nickel gold iodide NiAuI$_{4}$ in C2/m, monoclinic by HSE -> calculated band gap 0.42 eV
intermetallic Ca$_{2}$Pt$_{2}$Au in C2/c, monoclinic by r²SCAN -> zz component of the Pt electric-field-gradient tensor in its principal axis system 32.6 ×10²¹ V/m², asymmetry parameter η of the Pt EFG tensor 0.87
scandium rhodium silicide ScRhSi$_{2}$ in Pnma, orthorhombic by r²SCAN + SOC (remark: The undoped crystal's own electrons and holes change the coefficient by 10 μV/K or more up to 10²¹ per cm³ at 300 K, up to 10²¹ at 600 K and up to 10²¹ at 900 K, and the second set's often at heavier doping and lower temperature too. Those values hang on the overlap, and on giving electrons and holes the same relaxation time. HSE06 gives these bands no gap) -> S$_{c}$ (undoped, 300 K) 2 uV/K, S$_{c}$ (undoped, 900 K) -4 uV/K
a-Al$_{0.6}$Sc$_{0.4}$O$_{0.91}$N$_{0.39}$/ML tungsten diselenide by r²SCAN (remark: a learned potential made the glass; this method failed its lab check) -> dielectric film density 3.260 g/cm^3, insulator ε$_{∞}$ 3.901
strontium bismuth oxide Sr$_{2}$Bi$_{2}$O$_{7}$ in Imma, orthorhombic, neutral bismuth vacancy defect (VBi), 4b lattice site, (x, y, z) = (0, 0, 0.5), Bi-rich chemical potential limit by r²SCAN -> E$_{form}$ 7.90 eV
lanthanum iron iridium phosphide La$_{2}$FeIr$_{3}$P$_{4}$ in P$\bar{4}$m2, tetragonal by r²SCAN + SOC -> orbital moment μ$_{L}$ of Fe for spins parallel to the c axis 0.031 μB
cesium copper cadmium bromide Cs$_{3}$Cu$_{2}$CdBr$_{9}$ in P$\bar{3}$m1, trigonal by HSE -> magnitude of the largest Cu magnetic moment within atomic spheres 0.53 μB, magnitude of the largest Br magnetic moment within atomic spheres 0.10 μB
intermetallic MnRhPtIn in I$\bar{4}$m2, tetragonal by r²SCAN -> zz component of the Pt electric-field-gradient tensor in its principal axis system 14.7 ×10²¹ V/m², asymmetry parameter η of the Pt EFG tensor 0.00